Calculated properties

| crystal | symmetry | case | theory | calculated E_gap [eV] |
|---|---|---|---|---|
| carbon dioxide-III | No. 64 | pressurized to 6 GPa | r2SCAN+D3(BJ) | 6.8 |